DFT results

K2MnCl4Br2 (I4/mmm) was studied in DFT-PBEsol, where its energy of formation equals -1.41 eV/atom. Within DFT-HSE06, WO3 (P63/mcm) (remark: doubtful: it includes the strain energy of another functional's geometry) is found to have an energy of formation of -2.11 eV/atom. In the lab, WO3 (monoclinic, P21/c) shows a formation enthalpy of -842.7 kJ/mol (298 K). Within r2SCAN+SOC, Ti₆Ta₂Mo (P3̄) (remark: doubtful: it includes the strain energy of another functional's geometry) is found to have an energy of formation of 0.01 eV/atom. Ni₂Co₃Cu₃Al₈ (Amm2) was studied in MACE-MPA-0 (machine-learned potential), where its energy of formation equals -0.47 eV/atom. Within rVV10, a 2D sheet of ordered In₀.₅Ga₀.₅Se₀.₅Te₀.₅ (P6₃mc) (1 layer) is found to have an energy of formation of -0.33 eV/atom. Within rVV10, ordered WSnTe₂.₅S₁.₅ (P1) is found to have an energy of formation of -0.10 eV/atom. Within OFR2, Zr₃Nb₃Sn₂Pb (P6̄2m) (remark: doubtful: it includes the strain energy of another functional's geometry) is found to have an energy of formation of -0.16 eV/atom. Within DFT-PBEsol, ordered In₀.₃₇₅Ga₀.₁₂₅Al₀.₅Sb₀.₁₂₅As₀.₈₇₅ (Pm) is found to have an energy of formation of -0.26 eV/atom. A 2D sheet of TaCoTe₅ (Cmcm) (1 layer) was studied in DFT-r2SCAN (remark: doubtful: it includes the strain energy of another functional's geometry), where its energy of formation equals -0.21 eV/atom. alpha-silicon nitride was studied in SevenNet-0 (machine-learned potential), where its energy of formation equals -1.15 eV/atom. Measurements on it find a formation enthalpy of -850.9 kJ/mol (α). Within LAK, ZrGeO4 (I41/a) (remark: doubtful: it includes the strain energy of another functional's geometry) is found to have an energy of formation of -2.85 eV/atom. Within PET-OMAD-S (machine-learned potential), Ag2HgGeTeS3 (P1) is found to have an energy of formation of -0.18 eV/atom. Sc₂Cu₂Bi (P4/mbm) was studied in r2SCAN+SOC (remark: doubtful: it includes the strain energy of another functional's geometry), where its energy of formation equals -0.37 eV/atom. Within DFT-HSE06, Ba₄InO (I4₁/a) (remark: doubtful: it includes the strain energy of another functional's geometry) is found to have an energy of formation of -0.98 eV/atom. Within DFT-PBEsol, HPN₂ (P2₁2₁2₁) is found to have an energy of formation of -0.49 eV/atom. Within BEEF-vdW, MgCu₄Bi (F4̄3m) is found to have an energy of formation of -0.02 eV/atom.